Simulation summary

crystal	case	functional	net Bader charge of the reacting W atom at the TS [e]	net Bader charge of the reacting C atom at the TS [e]	net Bader charge of the reacting H atom at the TS [e]
W(110) (clean surface)	reaction Mo(PhEt)2 → C16H19Mo* + H* (by C-H scission; Mo(PhEt)2 = bis(ethylbenzene)molybdenum) at a full inhibitor layer of aniline (bound by aniline → C6H6N* + ½ H2; 2.0 per nm²), 1.48 nm² supercell	r²SCAN+rVV10	0.25	-0.29	-0.12